Computed values

LaLuSe3 in Pnma / r²SCAN+rVV10 / formation energy per atom -2.24 eV per atom
monoclinic Ca₃Ga₂P₄ in C2/c / DFT (r2SCAN) / formation energy per atom -1.05 eV per atom